Simulation summary

Crystal; Space group; Theory; V/N [Å^3/atom]
Rh2Pd; P-3m1; PET-OMat-S (machine-learned potential); 14.4